crystal	method	result
O/Nb(110) after exposure to 1.3 L of O₂ at 350 K	BEEF-vdW (VASP)	chemisorption energy of the last oxygen atoms added -4.54 eV; average adsorption energy per O atom -4.58 eV
O-doped Ru (11-21) GB (interstitial site 2)	r²SCAN (our DFT code, on a learned potential's structure, mesh ang: 32)	segregation energy normalised per defect -0.77 eV; γ_GB 0.45 J/m^2
Σ13(320) Cu grain boundary with S at interstitial site 1 and S substituted at the loose site	PET-MAD (a learned potential)	segregation energy normalised per defect -0.74 eV; grain-boundary free volume 1.78 Å
H₃CH₂Si-SH bond activation by insertion of SiH(OH)	MP2 (Psi4, basis: jun-cc-pV(Q+d)Z)	ΔE_r -191.34 kJ/mol